Computed values

crystal  case  theory  remark  charge-state transition level (6+/4+) referenced to the VBM [eV]  charge-state transition level (6+/4+) under the CBM [eV]
m-zirconia  Se-for-O substitution (Se_O), Wyckoff 4e, neighbour shell 3 × Zr + 1 × O, d_avg = 2.21 Å  DD-RSH-CAM  an unsure finite-size correction  1.72  4.57